First-principles data

At the hybrid DFT (HSE06) level, a (111) film of Hf2Co6B (about 9 Å thick (on the ordered crystal's own axes), with Ni for the outermost Co) (remark: doubtful) shows a work function Φ of 4.61 eV.

At the hybrid DFT (HSE06) level, a neutral Cl self-interstitial in monoclinic RbBeCl3 in C2/m, No. 12 (30-atom simulation cell, with respect to the elemental phases) shows an E_f of 1.32 eV.

At the DFT-PBEsol level, a La dopant on an Y site in delafossite YCuO2 in R-3m, No. 166 (substituted fraction x = 1/7) shows a substitution energy E_sub of 0.55 eV.

At the DFT-PBEsol level, tetragonal BaSrGa2Al2 in P4mm, No. 99 shows a density of states within about 0.4 eV of the Fermi energy of 0.350 states/eV per atom.

At the DFT-PBEsol level, monoclinic CaIrO4 (010) in P21/c, No. 14 (slab thickness = 5.1 Å) shows an electron affinity χ of 5.31 eV.

At the DFT-PBEsol level, Sn substituting for Sb in In3GaAs2Sb2 in Pmm2 (1 in 8) shows a calculated E_gap (HOMO-LUMO) of 0.000 eV.

According to hybrid DFT (HSE06), tetragonal Y2Sc2CSn2 (001) in I4/mmm, No. 139 (slab thickness = 15.5 Å) (remark: doubtful: the run may have ended in a false, metastable or unconverged electronic or spin state) has a calculated minimum direct band gap of 0.288 eV.

At the HSE12s level, the (100) surface of HgC4N2H4Br2 in C2/m (6.0 Å film) shows a calculated E_gap of 3.04 eV.

According to DFT (LDA), a neutral vacant O site in spinel MnO2 (periodic cell with 24 atoms) (remark: not the ground state) has a total spin moment per cell of 24 Bohr magnetons and a max. atomic spin moment m_s of 3.062 Bohr magnetons.

According to SOGGA, monoclinic La2RuRh3Si2P2 in C2, No. 5 has a density of states within about 0.4 eV of the Fermi energy of 0.511 states/eV per atom and an excess enthalpy over a mechanical mixture of I4mm LaRu2SiP and I4mm LaRh2SiP of -0.312 meV per atom.

According to DFT (r2SCAN), a (11-20) film of InGa4Bi (about 7 Å thick) (remark: doubtful) has a density of states within about 0.2 eV of the Fermi energy of 0.412 states/eV per atom.

According to DFT (LDA), tetragonal Ga4AlSb5 in I-4m2, No. 119 (remark: doubtful: it includes the strain energy of another functional's geometry) has a heat of formation of -0.15 eV atom⁻¹.

At the DFT-PBEsol level, Cd substituting for Ag in Zr4Ag in I4/mmm (1 in 5) shows a substitution energy E_sub of 0.00 eV.

At the hybrid DFT (HSE06) level, trigonal MgZn2P2 (11-20) in P-3m1, No. 164 (slab thickness = 7.8 Å) shows an ionization energy of 5.00 eV.

At the DFT-PBEsol level, tetragonal CaRu4Sn6 in I-42m, No. 121 shows a bulk elastic modulus of 123 GPa.

At the HSE12s level, Co substituting for Nb in NbAu2 in P6/mmm (1 in 9) shows a density of states within about 0.4 eV of the Fermi energy of 0.352 states/eV per atom, a spin polarization around the Fermi energy of -6.82 % and a max. atomic spin moment m_s of 2.140 Bohr magnetons.

According to DFT-PBEsol, a neutral O self-interstitial in cubic Hf4O in Pm-3m, No. 221 (periodic cell with 40 atoms) has a density of states within about 0.4 eV of the Fermi energy of 0.680 states/eV per atom.

At the DFT (r2SCAN) level, a neutral P interstitial in Y2RuNi3P4 in P-4m2 (30-atom cell) shows a density of states within about 0.4 eV of the Fermi energy of 0.407 states/eV per atom.

At the DFT (r2SCAN) level, a Si dopant on a C site in hexagonal Ti3PtC2 in P63/mmc, No. 194 (substituted fraction x = 1/16) shows a density of states within about 0.4 eV of the Fermi energy of 0.527 states/eV per atom.

According to HISS, Cr substituting for Pt in fluorite-type PtSn2 in Fm-3m (1 in 8) has a density of states within about 0.4 eV of the Fermi energy of 0.234 states/eV per atom, a total spin moment per cell of 3.633 Bohr magnetons and a max. atomic spin moment m_s of 3.857 Bohr magnetons.

At the r²SCAN-L level, a 2D sheet of monoclinic W2S3Te in C2/m, No. 12 (2L) shows a calculated E_gap of 1.01 eV.

At the DFT (LDA) level, the (110) surface of LiZrRhSn in F-43m (9.0 Å film) (remark: doubtful: it includes the strain energy of another functional's geometry) shows a surface formation energy of 1.85 J/m².

At the hybrid DFT (HSE06) level, the (001) surface of Hf5Ru6Sn in Immm (20.4 Å film) (remark: doubtful: it includes the strain energy of another functional's geometry) shows a surface formation energy of 2.93 J/m².

At the BEEF-vdW level, cubic Gd3ScCu16Ga4 in P-43m, No. 215 shows a calculated E_gap of 0.00 eV.

At the r²SCAN+D3(BJ)-ATM level, neutral O at an interstitial site in monoclinic Cs3IrF6 in C2/m, No. 12 (periodic cell with 30 atoms) (remark: doubtful: differences from other cells or methods may come from unequal k-meshes, smearings or other settings) shows a max. atomic spin moment m_s of 0.744 Bohr magnetons.

According to HSE12, rhombohedral Ti2TaRu4Al in R3m, No. 160 has a density of states within about 0.4 eV of the Fermi energy of 0.030 states/eV per atom.

At the r²SCAN+D3(BJ) level, the (101) surface of Y5PdIn4 in P4/mmm (13.8 Å film) shows a density of states within about 0.2 eV of the Fermi energy of 0.736 states/eV per atom.

According to DFT-PBEsol, the (001) surface of Nb2VC2 in C2/m (22.1 Å film) has a work function Φ of 3.30 eV.

According to MS-B86bl, neutral antisite Ru on the Ta sublattice (14-fold site) in tetragonal Ta3WRu2 in P4/mmm, No. 123 (periodic cell with 24 atoms) has a density of states within about 0.4 eV of the Fermi energy of 0.743 states/eV per atom.

At the DFT (r2SCAN) level, cubic Ta2WMn (110) in Fm-3m, No. 225 (slab thickness = 8.8 Å) shows a density of states within about 0.2 eV of the Fermi energy of 0.741 states/eV per atom, a spin polarization around the Fermi energy of -22.07 % and a max. atomic spin moment m_s of 3.726 Bohr magnetons.

At the HSE12 level, a neutral vacant C site (site 3 of 6) in monoclinic Si2C3 in Cm, No. 8 (periodic cell with 50 atoms) shows a calculated largest eigenvalue gap in the neighborhood of the Fermi level of 0.695 eV and a calculated E_gap (HOMO-LUMO) of 0.695 eV.

At the HISS level, a (001) slab of Rh4Pd (approx. thickness: 14 Å, orientation: {110} (parent cubic basis), substitution: Pt for outermost Rh) shows a calculated E_gap of 0.00 eV.